Task: estimate the HSE06 result for YNiGa (P63/mmc, hexagonal) (remark: without LO-TO splitting).
Answer: highest zone-center phonon frequency 218 cm⁻¹